{"compound": "rhombohedral lanthanum aluminium oxide", "space_group": "R-3c", "system": "B_La", "method": "r2SCAN with HSE06 band edges", "remark": "r2SCAN misplaces the host's 4f levels; a lower state may be missing; the host's gap may be too narrow", "transition level above valence band (0/-2) [eV]": 4.89, "transition level below conduction band (0/-2) [eV]": 0.42}